According to PET-OMat-S (machine-learned potential), PtPdGeSi (Pm) has a lowest optical phonon at the zone centre (negative if imaginary) of 47.00 cm⁻¹.
At the DFT (PBE) level, orthorhombic Al₂Pt₃Co₃ (Fmmm, orthorhombic) (no spin) shows a density of states within about 0.4 eV of the Fermi level of 1.250 states/eV per atom.
According to DFT (PBE), orthorhombic Ga₂Cu₉Ni₂Sb (Amm2, orthorhombic) has a formation energy of -0.1 eV/atom.
At the r2SCAN meta-GGA level, a sheet of ordered W₀.₂₅Mo₀.₇₅S₀.₂₅Se₁.₇₅ (remark: doubtful) shows an ionization energy of 5.6 eV.
At the DFT (PBEsol) level, tetragonal lead titanate (+2% biaxial strain in the (001) plane) shows a lattice constant a of 3.946 Å, a lattice constant c of 4.033 Å, a density of 8.014 g/cm³, a mean distance to the nearest neighbour of 2.018 Å, a shortest distance from O to its first shell of neighbours of 1.788 Å and a longest distance from O to its first shell of neighbours of 1.991 Å. When unstrained PbTiO3 (macedonite, tetragonal perovskite, P4mm) is measured, the density is 7.82 g/cm³. When unstrained PbTiO3 (tetragonal perovskite, P4mm) is measured, a = 3.895, c = 4.146 Å (298 K).
At the HSE06@PBE level, monoclinic ordered Si₂.₅Ge₀.₅N₄ (Pm, monoclinic) (-2.4% uniaxial strain along [010]) shows a calculated smallest direct gap of 5.866 eV.
According to DFT (PBEsol), GaAl2PAs2 (P3m1) (-1% uniaxial strain along [0001]) has a lattice constant a of 3.972 Å, a lattice constant c of 9.601 Å, a density of 3.854 g/cm³, a mean distance to the nearest neighbour of 2.406 Å, a shortest distance from Al to its first shell of neighbours of 2.363 Å and a longest distance from Al to its first shell of neighbours of 2.445 Å.
At the DFT-LDA level, tetragonal Zr₂LaKO₆ (P4/mmm, tetragonal) (remark: doubtful) shows a hole mass (harmonic mean over directions) of 1.592 m_e.
According to PBE+U, rhombohedral SbNiO₃ (R3, rhombohedral) has a hole mass (harmonic mean over directions) of 2.008 m_e and a largest spin moment on one atom of 1.789 μB.
According to r2SCAN meta-GGA, monoclinic ordered W₀.₇₅Mo₀.₂₅Ge₀.₂₅Si₁.₇₅ (Cm, monoclinic) (+2.4% biaxial strain in the (001) plane) has a density of states within about 0.4 eV of the Fermi level of 0.121 states/eV per atom and a mean in-plane stress, positive in tension of 11.37 GPa.
According to WC, cubic Ni₆PtMn (Fm3̄m, cubic) has a net magnetic moment of 0.9 μB/atom.
According to DFT (PBEsol), monoclinic ordered In₀.₅Al₁.₅O₃ (Cm, monoclinic) (-0.75% biaxial strain in the (100) plane) has a longest distance from Al to its first shell of neighbours of 2.045 Å and a strain normal to the (100) plane of 0.918 %.
According to GFN1-xTB (tight binding), a sheet of B2PN (+3% biaxial strain in its plane) has a calculated band gap of 1.3 eV.
At the DFT-LDA level, trigonal PbSi₅C₅Sn (P3m1, trigonal) (at 2 GPa) (remark: doubtful) shows a density of states within about 0.4 eV of the Fermi level of 0.124 states/eV per atom.
According to MACE-MPA-0 (machine-learned potential), HfTaGe2 (P4/mmm) has a bulk modulus of 132 GPa.
At the DFT (PBE) level, monoclinic Sn₃HfO₈ (C2/m, monoclinic) shows a calculated band gap of 2.0 eV.
According to DFT (PBE), orthorhombic SnSi₂CGe₂ (Imm2, orthorhombic) has a density of states within about 0.2 eV of the Fermi level of 0.018 states/eV per atom.
At the PET-OMAD-S (machine-learned potential) level, C15 yttrium dialuminide shows a longitudinal speed of sound in a polycrystal of 6.101 km/s, a transverse speed of sound in a polycrystal of 3.737 km/s and an elastic Debye temperature of 454.2 K. Measurements on YAl2 (Fd-3m) find a Debye temperature of 473 K (MgCu2 type, calorimetric, specific heat).
According to MACE-MPA-0 (machine-learned potential), trigonal TaZrNbO₆ (P3m1, trigonal) has a bulk modulus of 264 GPa.
At the SCAN level, hexagonal tin carbide (SnC) (P6₃mc, hexagonal) shows a calculated smallest direct gap of 0.793 eV.
According to PET-OMAD-S (machine-learned potential), Sc3Ge2Cl (P-3m1) has a shear modulus (Hill average) of 24.51 GPa, a Young's modulus (Hill average) of 62.88 GPa, an elastic constant C11 of 81.38 GPa, an elastic constant C12 of 39.33 GPa, an elastic constant C13 of 28.47 GPa and an elastic constant C33 of 79.34 GPa.
At the r2SCAN meta-GGA level, rhombohedral ordered CdS₀.₂Te₀.₈ (R3m, rhombohedral) shows a mean electron effective mass of 0.11 m_e.
At the RPBE level, rhombohedral ordered KTa₀.₅Nb₀.₅O₃ (R3m, rhombohedral) (+1.5% biaxial strain in the (0001) plane) shows a mean electron effective mass of 0.78 m_e.
At the r2SCAN meta-GGA level, orthorhombic Ga₂InSb₂As (Imm2, orthorhombic) (remark: doubtful: the gap is so narrow that the bands may be inverted) shows a mean electron effective mass of 0.02 m_e.
According to DFT (PBEsol), orthorhombic NiPtCoRu (Pmmm, orthorhombic) has a density of 13.85 g/cm³, a mean distance to the nearest neighbour of 2.562 Å, a lattice constant a of 3.547 Å, a lattice constant b of 3.698 Å, a lattice constant c of 3.783 Å and a mean distance from the Ru site to its 12 nearest neighbours of 2.600 Å.
At the PBE+U level, orthorhombic CrGdB₄ (Pbam, orthorhombic) shows a volume of 10 Å³/atom.
According to PBE+rVV10L, RhCo2 (P-3m1) has a net magnetic moment of 1.1 μB/atom.
At the SevenNet-l3i5 (machine-learned potential) level, tetragonal Tc₂ThSi₂ (I4/mmm, tetragonal) (remark: without LO-TO splitting) shows a highest zone-center phonon frequency of 339 cm-1.
According to DFT (PBE), Ta6V3Fe3B2 (Imm2) has a largest spin moment on one atom of 0.890 μB.
At the DFT (PBEsol) level, trigonal copper aluminum ditelluride (CuAlTe₂) (P3m1, trigonal) shows a volume of 27 Å³/atom.
According to DFT (PBE), monoclinic ordered CdS₀.₅Se₀.₅ (Cm, monoclinic) (+0.5% biaxial strain in the (100) plane) has a lattice constant a of 15.72 Å, a lattice constant b of 4.302 Å, a lattice constant c of 10.24 Å, a density of 5.014 g/cm³, a mean distance to the nearest neighbour of 2.597 Å and a shortest distance from Se to its first shell of neighbours of 2.651 Å.
At the DFT (PBEsol) level, orthorhombic NbZrPbSnO₆ (Imm2, orthorhombic) shows a density of 7.253 g/cm³, a mean distance to the nearest neighbour of 2.076 Å, a lattice constant a of 5.769 Å, a lattice constant b of 5.787 Å, a lattice constant c of 8.312 Å and a mean distance from the Nb site to its 5 nearest neighbours of 2.002 Å.